Computed values

We ran Stillinger-Weber (force field) on Hg4TeSe3 (P-43m) and found that its G_H is 17.40 GPa, its isotropic Young's modulus in the Voigt–Reuss–Hill (VRH) scheme is 46.68 GPa, its Γ-point frequency of the computational cell's topmost phonon branch is 210.7 cm-1, its mixing energy relative to HgSe and HgTe in the F-43m structure is 6.603 meV atom⁻¹, its VRH Poisson's ratio is 0.341 and its aggregate compressional wave velocity V_P is 2.965 km s⁻¹. When monoclinic Y2Sc2AlN5 (yttrium scandium aluminum nitride) (#8) is calculated with DFT-PBE, the G_H is 98.03 GPa, the isotropic Young's modulus in the Voigt–Reuss–Hill (VRH) scheme is 245.6 GPa and the VRH Poisson's ratio is 0.253.